| Formula | Symmetry | Theory | Energy of formation [eV/atom] |
|---|---|---|---|
| beryllium silicon nitride (BeSiN2) | Pca2_1, No. 29 | DFT (PBEsol) | -1.26 |
| CaMgC2N4 | R-3m | WC | -0.85 |